DFT results

monoclinic ordered Sn₀.₂₅Si₀.₃₇₅Ge₀.₃₇₅ [Pm]
functional: PET-OMat-S (machine-learned potential)
longitudinal sound speed in the polycrystalline material: 4.957 km/s
polycrystalline transverse sound velocity: 2.948 km/s
θD from the mean sound velocity: 331.3 K